First-principles data

| Compound | Space group | System | Method | Remark | Result |
|---|---|---|---|---|---|
| ordered Ge₁.₅Si₁.₅N₄ | P6̄ | +1.5% biaxial strain parallel to (0001), zero out-of-plane strain | GGA-PBE | doubtful | hole eff. mass (directional harmonic avg.) 2.945 m0 |
| ordered PbHf₀.₅Zr₀.₅O₃ | P4/mmm | - | GGA-PBEsol | - | formation energy from the elements -2.58 eV/atom |
| rutile-type IrO₂ | - | -1% [001] uniaxial strain | GGA-PBE | - | N(E) within ~0.2 eV of EF 0.516 states/eV per atom; strain energy 1.600 meV/atom; σ (uniaxial, tension positive) -4.557 GPa |
| ordered PtPdGe₀.₅Si₁.₅ | Pm | - | WC | doubtful: it includes the strain energy of another functional's geometry | formation energy from the elements -0.61 eV/atom |